Calculated properties

1. magnesium gallium tin nitride MgGa2SnN4 in Pmn2_1, wavelength: 248: HSE06 hybrid DFT real part of the complex refractive index at 248 nm from HSE06 bands 2.53, HSE06 birefringence at 248 nm 0.050
2. Ag2HgSnSe2S2 in C2, wavelength: 248: HSE06 hybrid DFT real part of the complex refractive index at 248 nm from HSE06 bands 2.57, HSE06 birefringence at 248 nm 0.264